We ran rev-vdW-DF2 on H2O* + O* → 2 OH* on the Al-terminated RuAl(100) surface (remark: this method missed its lab check; no saddle, as the path falls straight to the products) and found that its activation energy along the proposed path, from separately adsorbed reactants is 0.00 eV.